{"compound": "ScCu2CsBr6", "space_group": "P1", "method": "r²SCAN+rVV10", "magnetization M [μB per atom]": 0.00}
{"compound": "GaCu", "space_group": "P4/mmm", "method": "r2SCAN", "magnetization M [μB per atom]": 0.00}
{"compound": "TlPO3", "space_group": "C2221", "method": "r²SCAN+rVV10", "magnetization M [μB per atom]": 0.00}
{"compound": "ZrSe2", "space_group": "Fd-3m", "method": "r²SCAN+rVV10", "magnetization M [μB per atom]": 0.00}